Simulation summary

Task: estimate the r²SCAN result for InSnSr2 (space group No. 225).
Answer: atomic volume 33.2 Å^3/atom

Task: estimate the r2SCAN+U result for Ba2F8U (space group No. 139).
Answer: energy above the convex hull 48 meV per atom and theoretical density 4.96 g cm⁻³

Task: estimate the r²SCAN result for AlCo2Zr6 (space group No. 71).
Answer: calculated band-gap energy 0.00 eV

Q: What does HSE06 give for AgRuO3 (space group R-3c)?
A: The calculated minimum direct band gap is 1.67 eV.

Task: estimate the r²SCAN result for BaPdSi3 (space group No. 107).
Answer: n(Ba 5p) per atom summed over filled states 5.9, barium 5p band centre (filled states only, Fermi level at zero) -13.17 eV, n(Pd 4d) per atom summed over filled states 9.3, palladium 4d band centre (filled states only, Fermi level at zero) -3.88 eV, n(Si 3p) per atom summed over filled states 2.9 and silicon 3p band centre (filled states only, Fermi level at zero) -3.41 eV

Q: What does r²SCAN give for EuGe7Rh3 (space group No. 167)?
A: The density of states at the Fermi level is 0.41 per eV per atom.

Q: What does r²SCAN give for Cu2O7Sr3 (space group No. 139)?
A: The plasma energy is 3.49 eV, the vF,rms is 3.85 ×10⁵ m/s, the ρ·λ is 19.5 ×10⁻¹⁶ Ω m², the plasma frequency along the direction where it is lowest is 0.94 eV, the maximum plasma frequency is 4.22 eV and the ρλ product along the best axis is 13.6 ×10⁻¹⁶ Ω m².

Q: What does r²SCAN give for Sn2Nb2O7 (space group Fd-3m)?
A: The average net Bader charge per Sn atom is 1.54 e, the average net Bader charge per Nb atom is 2.87 e and the average net Bader charge per O atom is -1.26 e.